Relaxed structures from a DFT study of interstitial O near the interface of amorphous SiO2 on amorphous InGaZnO4

They can include metastable forms and reference structures, such as a clean host or a free molecule. Learned potentials proposed many of the starting structures, and made any amorphous part.

A periodic cell (Ga20In20O151Si35Zn20), relaxed in HSE06:
246
Lattice="11 0 0 0 11 0 0 0 26.3236" pbc="T T T"
Si 9.296 10.107 0.071
O 7.606 10.01 0.158
O 9.754 0.578 0.363
O 6.703 1.933 0.419
Zn 0.446 5.835 0.548
O 1.535 7.537 0.516
Zn 8.836 2.169 0.575
O 4.625 3.807 0.555
Ga 6.245 0.194 0.699
O 2.146 2.55 0.69
O 2.121 10.501 0.802
In 5.378 5.838 0.91
O 9.547 6.082 0.979
O 6.671 7.462 1.081
O 9.975 9.082 1.153
In 8.627 7.61 1.886
Ga 0.87 8.764 1.915
Zn 2.971 3.92 1.963
O 9.017 3.306 2.112
In 1.868 1.067 2.16
O 1.039 4.793 2.166
O 5.976 10.832 2.451
O 4.276 5.478 2.654
Zn 4.535 9.466 2.698
Ga 10.645 3.688 2.826
O 2.631 8.534 2.84
O 5.916 2.911 3.14
O 10.885 7.553 3.097
O 0.662 10.304 3.131
O 0.387 2.067 3.235
O 3.084 2.55 3.385
Zn 7.786 2.619 3.392
O 3.449 10.996 3.351
O 8.095 8.605 3.611
Zn 3.609 7.056 3.709
Ga 5.532 4.585 3.772
Zn 7.382 10.378 3.779
O 6.985 5.714 3.859
Zn 0.746 5.962 3.868
In 4.967 1.288 4.017
O 8.466 0.958 4.125
O 5.061 8.303 4.232
Ga 2.17 9.937 4.152
O 10.275 4.646 4.416
In 10.541 0.706 4.574
Zn 6.778 7.497 4.782
In 9.881 8.272 4.778
O 2.333 6.281 4.928
Ga 2.431 2.248 5.109
O 6.165 10.974 5.227
In 8.362 5.032 5.334
O 1.586 0.611 5.408
O 4.745 4.678 5.413
O 7.238 3.271 5.51
O 2.545 9.159 5.726
O 9.992 10.049 5.703
O 8.524 7.051 5.841
O 4.066 1.807 5.883
O 1.717 3.735 5.891
Zn 4.988 9.471 5.909
In 7.874 1.334 6.246
O 10.036 1.962 6.193
Ga 3.073 4.978 6.212
O 0.139 7.257 6.165
Zn 10.821 3.751 6.312
Ga 1.912 7.605 6.439
Ga 5.603 3.638 6.764
O 6.079 8.057 6.895
O 9.388 4.881 7.213
O 3.165 6.524 7.313
In 1.974 10.655 7.308
O 6.069 1.942 7.495
Ga 9.873 6.756 7.481
O 4.163 10.261 7.538
Zn 9.809 10.031 7.623
Ga 4.436 1.116 7.703
O 3.89 3.944 7.664
O 6.555 4.985 7.688
O 7.784 10.717 7.753
Zn 5.226 6.519 7.875
Ga 7.337 8.877 7.941
Zn 10.43 1.796 8.24
O 1.707 8.729 8.243
O 8.513 2.25 8.282
O 9.069 8.301 8.251
O 0.226 0.036 8.394
O 2.752 1.429 8.468
O 0.595 3.305 8.638
Ga 7.98 4.053 8.565
Ga 2.563 3.335 8.819
O 0.135 6.415 8.804
Ga 7.003 1.21 9.105
In 2.196 6.975 9.309
O 4.355 7.423 9.524
O 5.168 0.628 9.586
Ga 0.012 4.785 9.626
In 4.694 9.572 9.571
O 2.196 4.993 9.687
O 6.718 8.854 9.702
O 6.797 3.105 9.87
O 9.072 4.79 9.879
Zn 0.987 9.543 9.977
O 3.526 3.057 10.544
O 7.796 0.494 10.642
O 2.963 10.052 10.741
O 6.446 5.738 10.805
In 8.413 9.46 10.826
In 3.256 1.074 10.921
Zn 5.308 3.854 10.869
O 10.399 10.131 10.889
Ga 5.172 6.945 11.122
O 1.518 7.907 11.16
Ga 8.205 5.64 11.284
O 9.907 2.282 11.444
In 7.901 2.408 11.51
Zn 2.317 4.353 11.546
O 0.356 4.942 11.466
O 9.037 7.218 11.696
Ga 10.728 0.707 11.817
O 4.078 5.537 11.862
O 1.41 1.417 11.958
O 4.885 8.461 12.103
O 5.973 2.548 12.406
In 0.21 6.853 12.422
O 8.149 4.284 12.588
Zn 10.299 3.824 12.651
In 2.796 8.801 12.75
O 7.679 9.436 12.779
O 3.753 1.231 13.037
O 4.515 5.586 13.253
O 10.055 -0.001 13.458
Si 5.258 1.537 13.529
O 2.363 4.145 13.522
O 2.179 6.826 13.547
Ga 5.882 9.197 13.534
O 6.059 0.119 13.564
Zn 8.598 7.877 13.552
Zn 8.05 0.137 13.701
O 10.247 5.546 13.781
O 10.461 8.337 13.755
O 1.472 10.027 13.783
In 1.964 2.038 13.927
Si 3.019 5.536 14.057
O 8.307 2.006 14.223
O 10.92 2.687 14.157
Si 10.94 9.813 14.195
In 6.888 3.716 14.29
O 6.837 7.825 14.504
O 4.21 9.202 14.508
O 5.407 2.405 14.851
Si 9.63 2.472 15.078
O 6.413 5.322 15.346
Si 9.83 5.423 15.308
O 9.106 3.963 15.571
O 3.391 5.596 15.612
O 8.737 6.574 15.652
Si 7.095 6.706 15.666
O 10.46 9.977 15.753
O 2.218 1.956 15.905
Si 4.168 9.667 16.074
O 0.146 5.527 16.204
O 9.919 1.498 16.317
O 5.499 10.566 16.278
O 2.851 10.48 16.496
O 8.008 10.777 16.546
Si 9.62 10.953 16.719
Si 2.55 0.968 17.098
O 4.499 3.726 17.109
Si 3.618 5.057 17.119
O 6.662 7.259 17.108
O 4.305 8.427 17.085
Si 6.596 0.169 17.277
O 6.391 1.766 17.461
Si 0.64 5.437 17.721
O 2.141 4.841 17.765
Si 5.281 7.455 17.916
O 3.85 1.386 17.99
Si 5.022 2.489 17.982
O 4.44 6.093 18.053
O 1.341 0.909 18.171
O 10.039 10.686 18.243
O 0.61 6.957 18.285
O 10.606 4.514 18.552
O 6.499 10.505 18.746
Si 0.035 0.676 19.059
O 10.169 2.018 19.302
O 5.761 8.062 19.345
O 5.36 3.037 19.471
O 2.613 8.113 19.601
Si 1.174 7.382 19.724
Si 10.365 3.526 19.803
Si 5.885 9.588 19.914
O 4.357 9.944 20.339
O 0.432 0.033 20.474
O 3.128 4 20.471
O 0.189 8.404 20.493
O 1.359 6.028 20.569
O 0.663 3.519 20.748
Si 4.704 3.812 20.708
O 9.089 4.022 20.679
O 5.295 5.309 20.901
Si 3.355 8.8 20.872
Si 1.787 4.585 21.12
Si 0.659 9.708 21.348
O 6.739 9.776 21.257
O 4.069 7.619 21.724
O 2.214 9.52 21.758
O 4.931 2.969 22.061
Si 5.039 6.383 22.079
Si 8.799 3.949 22.267
O 6.492 6.966 22.41
O 7.509 3.037 22.551
O 1.93 4.774 22.705
O 10.839 9.823 22.71
O 8.913 8.045 22.814
Si 6.77 10.362 22.78
O 6.082 0.818 22.899
O 8.547 5.418 22.94
Si 6.093 2.414 23.025
O 10.133 3.416 22.997
O 8.35 10.612 23.075
Si 7.876 6.879 23.191
O 4.39 5.577 23.352
Si 9.441 9.475 23.391
O 6.118 9.35 23.828
Si 2.932 5.095 23.911
O 5.758 2.88 24.537
Si 10.548 3.475 24.562
O 2.377 6.374 24.748
O 0.72 2.396 24.801
O 2.965 3.722 24.775
O 7.607 6.914 24.796
O 9.674 9.416 24.977
O 2.958 0.957 25.082
O 10.875 4.967 25.143
O 2.803 9.124 25.068
O 9.118 3.213 25.317
Si 2.228 2.402 25.404
In 6.207 8.463 25.621
In 8.688 5.286 25.662
Si 2.741 7.625 25.718
Si 3.139 10.523 25.867
Si 5.93 3.245 26.101
O 4.294 7.342 26.201
O 6.852 4.585 26.305
O 4.742 10.353 26.308

A periodic cell (Ga20In20O150Si35Zn20), relaxed in r2SCAN:
245
Lattice="11 0 0 0 11 0 0 0 26.3236" pbc="T T T"
Si 9.337 10.079 0.078
O 4.761 10.295 0.051
O 7.645 9.982 0.152
O 9.806 0.549 0.39
O 6.758 1.896 0.445
O 1.552 7.483 0.491
Zn 8.866 2.132 0.601
O 4.66 3.747 0.57
Zn 0.472 5.784 0.553
Ga 6.295 0.159 0.716
O 2.147 2.525 0.695
O 2.098 10.448 0.779
In 5.427 5.798 0.929
O 9.571 6.023 0.969
O 6.694 7.45 1.127
O 10.015 9.04 1.149
In 8.676 7.562 1.914
Ga 0.9 8.732 1.881
Zn 2.988 3.902 1.951
In 1.868 1.027 2.157
O 9.037 3.24 2.153
O 1.063 4.76 2.18
O 6.035 10.814 2.472
O 4.276 5.433 2.646
Zn 4.58 9.427 2.64
Ga 10.671 3.655 2.836
O 2.662 8.489 2.795
O 5.978 2.888 3.137
O 10.911 7.502 3.066
O 0.701 10.283 3.114
O 0.447 2.062 3.316
O 3.481 10.961 3.289
O 3.139 2.541 3.38
Zn 7.833 2.542 3.458
O 8.155 8.603 3.639
Zn 3.65 7.033 3.692
Ga 5.532 4.55 3.768
O 6.985 5.688 3.849
Zn 7.378 10.335 3.841
Zn 0.77 5.941 3.904
In 4.988 1.262 3.98
Ga 2.22 9.882 4.118
O 8.531 0.874 4.209
O 5.11 8.274 4.168
O 10.28 4.603 4.428
In 10.613 0.648 4.629
Zn 6.806 7.477 4.796
In 9.939 8.225 4.785
O 2.398 6.231 4.908
Ga 2.475 2.26 5.095
O 6.128 10.955 5.242
In 8.341 5.002 5.346
O 1.708 0.594 5.389
O 4.736 4.649 5.416
O 7.256 3.205 5.539
O 2.688 9.076 5.66
O 8.557 7.013 5.821
O 10.502 9.901 5.762
O 4.155 1.911 5.89
Zn 4.971 9.406 5.889
O 1.722 3.683 5.968
O 0.2 7.048 6.067
Zn 10.806 3.713 6.234
Ga 3.066 4.973 6.226
In 7.896 1.287 6.322
O 10.088 1.901 6.288
Ga 1.928 7.58 6.447
Ga 5.565 3.585 6.739
O 6.145 8.012 6.81
O 9.415 4.812 7.232
In 1.977 10.559 7.245
O 3.156 6.473 7.366
Ga 10.013 6.649 7.472
O 4.195 10.236 7.532
O 8.05 10.541 7.486
Ga 4.444 1.062 7.634
O 6.086 1.909 7.557
O 6.525 4.977 7.628
Zn 9.941 9.918 7.629
O 3.842 3.961 7.73
Ga 7.465 8.795 7.842
Zn 5.235 6.573 7.884
O 1.59 8.65 8.07
O 9.194 8.15 8.226
Zn 10.41 1.778 8.303
O 0.282 0.04 8.446
O 2.738 1.355 8.388
O 8.486 2.289 8.396
Ga 7.923 4.104 8.558
Ga 2.526 3.173 8.726
O 0.411 6.121 8.669
O 0.658 3.295 8.828
Ga 6.833 1.456 9.285
In 2.245 7.033 9.371
O 4.41 7.641 9.369
O 5.063 0.742 9.64
O 6.804 9.002 9.566
In 4.768 9.655 9.647
Ga 10.814 4.727 9.683
O 8.954 4.999 9.844
O 6.689 3.268 9.949
Zn 0.82 9.664 9.895
O 3.318 3.198 10.47
O 7.683 0.618 10.705
O 2.877 10.087 10.685
In 3.126 1.137 10.821
O 3.335 5.842 10.795
O 6.197 5.841 10.813
O 10.211 10.276 10.826
O 1.172 8.053 10.863
In 8.289 9.528 10.909
Zn 5.128 4.062 10.955
Ga 4.785 6.94 11.115
Ga 7.984 5.852 11.223
O 9.882 2.503 11.332
O 0.494 5.005 11.378
In 7.878 2.532 11.581
Ga 10.55 0.835 11.706
O 8.815 7.407 11.66
O 1.274 1.401 11.824
Zn 2.365 4.521 11.76
O 4.857 8.579 12.004
O 5.94 2.443 12.421
O 8.098 4.477 12.49
In 0.331 7.003 12.456
Zn 10.412 3.928 12.632
In 2.707 9.034 12.668
O 3.678 1.025 12.901
O 7.511 9.605 12.892
O 4.856 4.843 13.08
O 2.159 7.219 13.325
O 9.859 0.174 13.403
Si 5.076 1.551 13.492
O 2.5 3.668 13.481
Zn 8.506 7.978 13.543
Ga 5.764 9.211 13.563
O 10.28 5.628 13.686
O 10.36 8.534 13.653
Zn 7.885 0.291 13.836
O 1.325 10.381 13.786
In 1.752 1.625 13.89
O 5.93 0.275 13.972
In 6.71 4.013 13.989
O 10.825 2.688 14.115
Si 10.787 10.006 14.132
O 8.131 2.245 14.171
Si 3.864 4.174 14.187
O 6.672 7.713 14.391
O 4.112 9.274 14.492
O 4.779 2.775 14.605
Si 9.502 2.615 15.035
Si 9.846 5.554 15.226
O 9.143 4.119 15.548
O 3.6 5.111 15.475
O 6.506 5.242 15.546
O 8.722 6.72 15.487
Si 7.065 6.723 15.633
O 10.386 10.122 15.709
O 2.269 1.821 15.851
Si 4.037 9.549 16.097
O 0.128 5.695 16.163
O 9.705 1.607 16.277
O 5.383 10.377 16.439
O 7.91 10.75 16.443
O 2.724 10.344 16.576
Si 9.502 0.047 16.678
O 6.65 7.372 17.045
O 4.149 8.221 16.998
Si 2.483 0.871 17.112
Si 3.659 4.917 17.082
Si 6.54 0.049 17.294
O 4.436 3.541 17.263
O 6.286 1.642 17.436
O 2.143 4.888 17.665
Si 0.642 5.485 17.66
Si 5.243 7.395 17.853
O 4.533 5.958 17.969
O 1.211 0.932 18.111
O 3.763 1.222 18.08
Si 4.957 2.308 18.106
O 9.887 10.763 18.21
O 0.621 6.974 18.297
O 10.628 4.526 18.497
O 6.598 10.435 18.788
Si 10.932 0.695 19.041
O 10.1 2.053 19.318
O 5.69 8.016 19.294
O 5.373 2.841 19.582
O 2.645 8.108 19.595
Si 1.21 7.368 19.729
Si 10.359 3.569 19.775
Si 5.91 9.515 19.918
O 4.398 9.934 20.35
O 0.368 0.005 20.425
O 3.14 3.931 20.421
O 0.211 8.372 20.508
O 1.425 6.012 20.567
O 0.665 3.518 20.711
Si 4.705 3.743 20.737
O 9.113 4.1 20.688
O 5.287 5.256 20.883
Si 3.378 8.797 20.873
Si 1.818 4.548 21.094
Si 0.659 9.706 21.328
O 6.762 9.654 21.273
O 4.088 7.601 21.724
O 2.226 9.547 21.726
O 4.899 2.969 22.138
Si 5.058 6.349 22.062
Si 8.815 3.936 22.273
O 6.527 6.918 22.372
O 7.509 3.023 22.515
O 1.985 4.699 22.684
O 10.847 9.823 22.697
O 6.094 0.781 22.827
O 8.938 8.01 22.829
Si 6.771 10.31 22.775
Si 6.108 2.375 23.024
O 10.146 3.373 22.991
O 8.563 5.38 23.023
O 8.348 10.573 23.09
Si 7.883 6.859 23.209
O 4.432 5.548 23.352
Si 9.461 9.451 23.395
O 6.095 9.327 23.84
Si 2.971 5.049 23.899
O 5.811 2.796 24.557
Si 10.582 3.415 24.558
O 2.399 6.338 24.712
O 0.767 2.34 24.772
O 3.009 3.687 24.785
O 7.593 6.908 24.811
O 9.722 9.4 24.978
O 3.017 0.921 25.106
O 10.922 4.911 25.139
O 2.852 9.08 25.062
O 9.155 3.149 25.324
Si 2.266 2.364 25.406
In 8.721 5.248 25.624
In 6.212 8.437 25.646
Si 2.77 7.572 25.703
Si 3.163 10.473 25.88
Si 5.97 3.196 26.115
O 4.321 7.284 26.2
O 6.889 4.545 26.296

A periodic cell (Ga40In40O301Si70Zn40, charge +1, net moment 1 μB), relaxed in HSE06:
491
Lattice="11 11 0 -11 11 0 0 0 26.3236" pbc="T T T"
O -6.232 10.336 0.022
O 4.749 10.315 0.02
O -4.124 15.56 0.013
Si -1.674 10.082 0.094
Si 9.312 10.09 0.067
O -3.363 9.978 0.195
O 7.62 9.981 0.155
O -1.218 11.552 0.404
O 9.763 11.558 0.38
O 6.718 12.908 0.398
O 1.562 7.495 0.517
O -4.26 12.906 0.487
O 1.56 18.51 0.53
Zn -2.156 2.155 0.562
Zn 0.45 5.811 0.578
Zn -2.133 13.15 0.593
O -6.348 14.763 0.587
O 4.653 14.771 0.553
Zn 0.442 16.82 0.563
O 2.143 2.516 0.703
Ga -4.72 11.161 0.736
Ga 6.271 11.17 0.691
O 2.164 13.512 0.725
O -8.856 10.462 0.816
O 2.12 10.453 0.812
In -5.591 5.802 0.919
In 5.4 5.818 0.918
O -1.453 6.049 1.007
O -1.461 17.066 0.976
O -4.316 7.443 1.13
O 6.666 7.465 1.089
O -0.998 20.061 1.142
O -0.99 9.05 1.169
Zn 3.005 3.881 1.95
In -2.351 7.599 1.911
Ga 0.92 8.748 1.904
In -2.369 18.617 1.862
Ga 0.915 19.744 1.911
Zn 2.998 14.899 1.97
O -1.931 3.219 2.151
O 1.063 4.754 2.194
In -9.105 12.024 2.181
In 1.883 12.025 2.187
O -1.936 14.244 2.169
O 1.053 15.763 2.182
O -4.977 10.788 2.494
O 6.027 10.833 2.456
O 4.306 5.439 2.665
Zn -6.42 9.414 2.742
Zn 4.58 9.444 2.675
O 4.318 16.441 2.675
O 2.686 8.506 2.836
Ga -0.314 3.641 2.854
O -8.314 8.486 2.858
Ga -0.306 14.642 2.859
O -0.044 7.517 3.1
O -10.279 10.287 3.121
O 0.724 10.29 3.128
O -0.057 18.519 3.09
O -5.02 13.86 3.201
O 5.997 13.901 3.191
O 0.47 2.054 3.348
O 3.486 10.982 3.34
O 0.449 13.044 3.319
O -7.52 10.947 3.378
O -7.855 13.517 3.38
Zn -3.161 13.519 3.425
O 3.128 13.573 3.439
Zn 7.857 13.547 3.452
O 8.151 8.6 3.618
Zn 3.658 7.03 3.717
O -2.833 8.581 3.675
Zn 7.398 10.353 3.812
Ga -5.456 15.538 3.788
Ga 5.548 15.563 3.81
Zn 3.651 18.021 3.757
O -3.998 5.677 3.95
Zn 0.806 5.931 3.885
Zn -3.605 10.33 3.852
O -3.993 16.647 3.874
Zn 0.793 16.945 3.885
In -6.005 12.236 4.024
In 5.014 12.265 3.983
O 5.119 8.275 4.2
Ga -8.798 9.87 4.172
Ga 2.223 9.888 4.152
O -2.462 11.88 4.223
O 8.538 11.889 4.226
O -5.886 8.259 4.29
O -0.712 4.605 4.443
O -0.646 15.557 4.492
In -0.389 0.646 4.641
In -0.381 11.659 4.643
Zn 6.821 7.448 4.775
In -1.036 8.198 4.799
In -1.078 19.207 4.774
Zn -4.17 7.459 4.872
O 2.399 17.166 4.941
O 2.401 6.247 4.951
Ga -8.538 13.232 5.087
O 6.159 10.962 5.232
Ga 2.536 13.241 5.161
O -4.841 10.95 5.277
In -2.604 15.982 5.336
In -2.614 5.009 5.404
O -9.315 11.579 5.425
O 1.712 11.603 5.404
O -6.263 15.644 5.432
O 4.76 15.629 5.474
O -3.741 14.232 5.603
O 7.299 14.222 5.6
O -8.432 9.046 5.732
O 2.631 9.088 5.72
O -0.493 9.896 5.734
O -0.57 20.896 5.734
O -2.449 17.992 5.796
O 1.734 3.675 5.945
O -2.397 7.011 5.874
Zn 5.044 9.411 5.897
O -6.869 12.881 5.894
O 4.232 12.914 5.889
Zn -5.962 9.378 5.979
O 0.155 18.059 6.108
Zn -0.173 3.709 6.232
Ga 3.065 4.96 6.235
O 0.217 7.088 6.16
O -0.921 1.911 6.29
In -3.113 12.309 6.316
In 7.911 12.277 6.341
O -0.916 12.898 6.301
O 1.862 14.591 6.27
Zn -0.15 14.695 6.325
Ga 3.137 16.016 6.285
Ga 1.946 7.571 6.508
Ga 1.853 18.559 6.534
O 6.167 8.007 6.84
Ga -5.434 14.595 6.76
Ga 5.668 14.595 6.753
O -4.785 8.011 6.962
O -1.516 4.833 7.301
In -9.028 10.541 7.28
In 1.978 10.546 7.257
O -1.596 15.834 7.264
O 3.13 6.444 7.423
Ga -0.974 6.683 7.533
O -6.823 10.224 7.545
O 4.259 10.217 7.534
O 8.059 10.55 7.511
O -2.898 10.593 7.492
O 2.949 17.403 7.458
Ga -1.023 17.662 7.503
Zn -1.02 9.92 7.593
Ga -6.582 12.049 7.628
Ga 4.502 12.043 7.61
O -4.954 12.905 7.571
O 6.136 12.899 7.588
Zn -1.05 20.912 7.623
O 3.828 3.944 7.725
O -4.376 4.974 7.685
O -4.517 15.97 7.696
Zn 5.229 6.581 7.877
Ga 7.46 8.819 7.862
Ga -3.479 8.889 7.9
O 4.008 14.934 7.91
O 1.651 8.664 8.208
O 2.745 12.302 8.192
O -1.834 19.159 8.233
O 1.568 19.662 8.211
Zn -0.568 1.769 8.289
O -1.774 8.194 8.283
Zn -0.674 12.714 8.33
Zn -5.29 6.673 8.404
O -10.714 11.04 8.428
O -8.261 12.346 8.42
O -2.568 13.293 8.395
O 8.519 13.278 8.447
Ga 2.39 14.068 8.442
O 0.284 11.023 8.47
Ga -3.003 4.075 8.605
Ga -3.113 15.092 8.564
Ga 2.541 3.161 8.743
O 0.549 14.3 8.711
O 0.676 3.316 8.824
O 0.38 6.217 8.831
O 0.329 17.216 8.798
Ga -4.22 12.452 9.284
O 4.43 7.656 9.38
Ga 6.847 12.525 9.366
In 2.279 17.998 9.408
In 2.269 7.032 9.456
O -6.656 7.65 9.506
O -4.176 9.041 9.612
O 6.807 9.054 9.594
In 4.759 9.684 9.615
Ga -0.233 15.711 9.637
Ga -0.187 4.709 9.694
In -6.254 9.628 9.685
O -5.955 11.702 9.662
O 5.053 11.767 9.653
Zn 4.836 15.137 9.839
O -2.033 4.955 9.94
O 6.644 14.338 9.922
O -2.075 15.903 9.875
Zn 0.883 9.665 9.952
O -4.336 14.239 10.002
Zn 0.907 20.636 9.967
O 3.108 14.078 10.247
O -4.761 6.101 10.445
O -7.674 14.197 10.483
O -3.296 11.602 10.637
O 3.434 16.606 10.612
O -8.14 10.099 10.706
O 2.882 10.176 10.683
O 10.236 10.285 10.77
O 7.678 11.737 10.814
In -7.883 12.136 10.836
O 3.351 5.907 10.896
In -2.67 9.594 10.931
In 8.281 9.693 10.861
O -0.692 10.257 10.947
O -4.75 16.856 10.901
In 3.227 12.18 10.966
Ga 4.847 6.969 11.098
O 1.35 8.084 11.15
Zn -5.834 15.043 11.057
O 1.392 19.016 11.126
Ga -3.114 5.838 11.222
Ga -6.252 6.749 11.342
O 0.461 15.945 11.337
Ga -2.971 16.758 11.285
O -1.227 2.53 11.428
O 0.536 4.991 11.37
O -1.086 13.388 11.382
In -3.084 13.463 11.55
Zn 2.31 15.3 11.537
Ga -0.497 0.86 11.704
O -2.13 7.34 11.679
O -1.973 18.202 11.726
O 1.25 1.369 11.844
Zn 2.404 4.498 11.784
In 7.742 13.675 11.806
Ga -0.318 11.801 11.897
O 4.813 8.6 11.982
O 1.357 12.533 12.006
O -6.247 8.493 12.109
In -0.013 6.972 12.274
O 5.721 13.488 12.326
In 0.181 17.882 12.365
O -4.963 13.309 12.491
O -2.867 15.364 12.527
O -3.429 4.641 12.575
In 2.718 9.172 12.639
Zn -0.621 14.862 12.632
Zn -0.375 3.813 12.659
In -8.296 8.95 12.701
O 7.614 9.46 12.815
O -3.498 9.557 12.861
O -7.294 11.955 12.888
O 3.648 12.076 13.052
O -6.106 15.669 13.065
O 4.578 16.72 13.1
O 9.948 11.038 13.351
O 2.219 17.882 13.408
O 2.552 3.53 13.454
O 1.783 6.394 13.475
Ga 5.79 9.196 13.503
O -1.133 11.088 13.486
Si -5.898 12.444 13.507
Si 5.15 12.521 13.522
O 2.473 15.18 13.468
Zn -2.439 18.899 13.534
O -0.838 5.499 13.611
O 2.765 7.22 13.616
Zn -2.538 7.955 13.598
Ga -5.269 9.184 13.607
O -0.652 8.427 13.711
O 1.309 10.216 13.749
O 5.991 11.135 13.65
Zn 7.945 11.201 13.73
O -0.623 16.521 13.74
O -0.525 19.403 13.684
O -9.61 10.232 13.813
Zn -3.103 11.211 13.925
In -9.231 12.531 13.906
In 5.953 15.223 13.897
Si 3.13 16.632 13.92
O -5.076 11.15 13.988
In 1.94 13.07 13.984
O 8.242 13.092 13.987
In -4.236 14.868 14.041
O -0.111 2.603 14.145
O -0.161 13.672 14.139
Si -0.17 20.899 14.136
Si 3.901 4.026 14.186
Si -0.199 9.905 14.18
O 6.639 7.675 14.326
O -2.832 13.165 14.267
O 4.123 9.326 14.449
O -4.326 7.794 14.498
O -6.94 9.197 14.563
O -6.189 13.65 14.635
O 5.127 13.528 14.755
Si -1.516 2.523 14.96
Si -1.452 13.564 15.094
Si -1.236 5.436 15.172
Si -1.153 16.507 15.249
O 3.622 5.004 15.43
O -2.328 6.627 15.445
O -2.311 17.665 15.38
O -1.887 4 15.514
O -4.637 5.299 15.527
O -4.502 16.198 15.485
O 3.419 16.634 15.514
O -1.829 15.069 15.602
Si -3.972 17.686 15.562
Si -3.966 6.708 15.675
O -0.662 21.038 15.683
O -0.615 10.025 15.754
O -8.69 12.746 15.839
Si 4.069 9.702 16.033
O 2.088 12.99 15.959
O 0.052 5.646 16.103
O -1.288 1.536 16.215
Si -6.946 9.547 16.162
O 0.076 16.75 16.225
O 5.386 10.592 16.296
O -1.211 12.545 16.31
O -5.617 10.426 16.431
O 2.751 10.504 16.475
O -3.075 10.762 16.473
O 7.889 10.762 16.48
O -8.267 10.312 16.655
Si -1.467 10.995 16.713
Si 9.489 11.004 16.661
Si 3.643 4.923 17.047
O 6.633 7.344 16.969
O 4.215 8.415 16.983
O 4.365 14.682 17.028
Si 3.605 16.082 17.032
O -4.291 7.327 17.126
O -6.763 8.258 17.09
Si -8.505 11.854 17.142
Si 2.466 11.977 17.124
Si -4.457 11.063 17.316
Si 6.51 11.182 17.261
O -6.532 14.594 17.339
O 6.304 12.775 17.421
O -4.706 12.654 17.471
O 2.111 4.882 17.577
Si 0.601 5.462 17.595
O 2.117 15.955 17.68
Si 0.609 16.518 17.715
O 4.447 6.072 17.85
Si 5.239 7.468 17.787
Si -5.697 7.387 17.931
Si 4.941 13.505 17.942
O 3.773 12.39 18.005
O 4.521 16.989 18.023
O -9.779 11.951 18.125
O -7.231 12.245 18.089
Si -6.036 13.323 18.141
O 0.593 6.947 18.246
O -1.083 10.728 18.242
O 9.922 10.738 18.181
O 1.263 11.877 18.197
O 0.568 17.998 18.361
O -0.381 4.507 18.466
O -0.382 15.523 18.526
O 6.476 10.519 18.733
O -4.416 10.424 18.793
Si -0.075 0.698 19.026
Si -0.05 11.67 19.079
O 5.715 8.056 19.23
O -0.921 2.048 19.285
O -0.876 13.037 19.32
O -5.26 8.006 19.369
O 5.314 14.1 19.406
O 2.607 8.079 19.554
O -5.637 13.811 19.631
O 2.61 19.106 19.649
Si -0.651 3.56 19.747
Si 1.172 7.341 19.684
Si -0.646 14.551 19.792
Si 1.168 18.386 19.789
Si -5.09 9.524 19.948
Si 5.86 9.56 19.865
O -6.612 9.932 20.345
O 4.338 9.915 20.301
O -10.66 11.03 20.424
O 3.132 3.928 20.453
O 1.392 5.99 20.527
O 0.183 8.349 20.472
O 0.333 10.985 20.476
O 3.107 14.995 20.487
O 1.354 17.03 20.627
O 0.185 19.406 20.557
O 0.655 3.502 20.684
O -1.884 4.097 20.669
O 0.646 14.521 20.743
Si 4.692 14.843 20.678
O -1.907 15.06 20.69
Si 3.345 8.763 20.827
Si -6.307 14.726 20.77
Si -7.649 8.829 20.899
O -5.71 16.234 20.885
O 5.248 16.353 20.887
Si 1.791 4.543 21.087
Si 1.77 15.573 21.147
O 6.708 9.716 21.223
O -4.248 9.703 21.299
Si 0.637 9.657 21.329
Si 0.639 20.751 21.346
O 4.082 7.579 21.663
O 2.203 9.487 21.708
O -8.791 9.613 21.732
O -6.951 7.658 21.787
Si 5.044 6.341 22.043
O 4.979 13.988 22.015
Si -5.992 6.395 22.096
O -6.112 13.967 22.176
Si -2.179 3.954 22.254
Si -2.198 14.94 22.276
O -4.532 6.949 22.448
O 6.504 6.918 22.371
O -3.505 14.044 22.544
O 7.554 14.002 22.517
O 1.944 4.723 22.678
O -0.144 9.751 22.717
Si 6.745 10.333 22.739
O 1.906 15.722 22.739
O -0.171 20.864 22.715
O -2.098 8.019 22.841
Si -4.208 10.337 22.803
O 6.076 11.803 22.839
O -2.082 19.027 22.816
O -4.892 11.799 22.881
O -0.84 3.434 22.988
O -2.473 5.397 22.975
O 8.323 10.582 23.044
Si 6.122 13.401 22.98
O -0.874 14.384 23.011
O -2.437 16.4 22.986
O -2.626 10.591 23.088
Si -4.895 13.39 23.059
Si -3.142 6.861 23.217
Si -3.127 17.865 23.185
O 4.391 5.563 23.332
Si -1.545 9.444 23.408
Si 9.433 9.471 23.378
O 4.367 16.554 23.35
O 6.093 9.338 23.808
Si 2.937 5.064 23.889
O -4.861 9.354 23.876
Si 2.922 16.061 23.927
O 5.79 13.86 24.503
Si -0.433 3.464 24.557
O -5.187 13.815 24.591
Si -0.447 14.45 24.574
O 2.377 6.35 24.718
O 0.738 2.381 24.797
O 2.978 3.706 24.786
O -3.396 6.901 24.826
O 0.726 13.373 24.834
O 2.972 14.693 24.804
O 2.381 17.344 24.769
O -3.418 17.904 24.789
O -1.304 9.402 24.995
O -1.328 20.414 24.964
O -8.158 9.095 25.084
O 2.823 9.092 25.072
O -8.023 11.932 25.104
O 2.966 11.926 25.112
O -0.11 4.951 25.163
O -0.121 15.945 25.153
O -1.863 3.195 25.31
O -1.874 14.192 25.337
Si 2.241 2.379 25.411
Si 2.236 13.372 25.431
In 6.199 8.445 25.603
In -2.306 16.278 25.639
In -2.29 5.273 25.659
Si 2.755 7.583 25.702
In -4.777 8.44 25.654
Si 2.768 18.594 25.73
Si -7.832 10.496 25.884
Si 3.146 10.484 25.882
Si -5.034 14.208 26.145
Si 5.949 14.22 26.071
O -6.68 7.303 26.212
O 4.308 7.293 26.181
O -4.127 4.558 26.294
